## monoclinic zinc metastannate in C2/m
DFT-PBE results
formation energy: -1.52 eV per atom